{"formula": "TiCp adsorbed on N/Ti-terminated TiN(100)", "xc": "optB88-vdW//rev-vdW-DF2", "remark": "the same calculation in rev-vdW-DF2 missed its lab check", "formation energy (against Ti(s), CH4(g) and H2(g)) [eV]": 5.07}
{"formula": "chlorine substituting for oxygen in amorphous In₂O₃", "case": "on the site of a host O formerly bound to In (2.09 Å), In (2.14 Å), In (2.21 Å) and In (2.27 Å)", "xc": "HSE06", "remark": "a learned potential made the glass; not checked against measurements; one site in one model; includes a lasting rearrangement of the glass; a lower form of another sort isn't counted", "transition level below conduction band (+1/-1) [eV]": -0.91}
{"formula": "a free-standing (001) film of 6 cation layers cut from monoclinic (P21/c) HfO2", "case": "with 1 × (O added as a peroxide) on each face per 26 Å² cell", "xc": "r2SCAN+rVV10", "remark": "not checked against measurements", "mean cation Bader charge in cation layer 1 (counted from the surface, mean of both faces) [e]": 2.61, "mean cation Bader charge in cation layer 2 (counted from the surface, mean of both faces) [e]": 2.65, "mean cation Bader charge in cation layer 3 (counted from the surface, mean of both faces) [e]": 2.65}
{"formula": "Co–CH₃NC(CH₃)NCH₂ bond scission in Co(CH₃NC(CH₃)NCH₂)(Me-amd)* yielding Co(Me-amd)* + CH₃NC(CH₃)NCH₂* on CoSi(100) with Co/Si termination", "case": "Me-amd: N,N'-dimethylacetamidinate", "xc": "rev-vdW-DF2", "remark": "this method puts whole depositions too far uphill", "reaction energy (each species adsorbed separately) [eV]": 0.02}
{"formula": "InGaZnO₄ (amorphous)", "case": "random O atom, pristine structure", "xc": "r2SCAN with half a core hole", "remark": "such values missed their lab check; a learned potential made the glass", "centroid of the O K-edge absorption (over 528 to 548 eV, with 1 eV broadening, calibrated to ZnO's measured peak, mean over the 11 sites where it's bonded to 1 In, 1 Ga and 1 Zn) [eV]": 538.83, "centroid of the O K-edge absorption (over 528 to 548 eV, with 1 eV broadening, calibrated to ZnO's measured peak, mean over the 7 sites where it's bonded to 1 In, 1 Ga and 2 Zn) [eV]": 538.90}
{"formula": "vapor-phase elimination of atomic F from VF₃ to give VF₂", "xc": "B2GP-PLYP-D3(BJ)//ωB97X-D3(BJ)", "remark": "not checked against measurements", "bond dissociation energy at 0 K [eV]": 5.07}
{"formula": "Al₂Cu(310)", "sg": "I4/mcm", "case": "outer planes as cut: Al/Al/Cu2/Al at depths of 0.0/0.1/0.4/0.6 Å, axes: 6.0 × 6.0 × 4.9 Å", "xc": "rev-vdW-DF2", "remark": "not checked against measurements", "surface energy [J/m2]": 1.4}
{"formula": "bare Mo(110)", "case": "reaction HfCl4 → HfCl3* + Cl* at a full inhibitor layer of (dimethylamino)trimethylsilane (bound by SiMe3(NMe2) → SiC5H14N* + ½ H2; 2.0 per nm²), 1.54 nm² cell", "xc": "rev-vdW-DF2//r2SCAN+rVV10", "remark": "not checked against measurements; other bonds change too; the inhibitors move aside, over an unknown barrier; the top may be a constrained point on the way into the layer", "transition-state energy (relative to the separated reactants) [eV]": -0.11, "shift of the transition-state energy by the inhibitor (inhibited less uninhibited surface, each at its best site) [eV]": 2.73}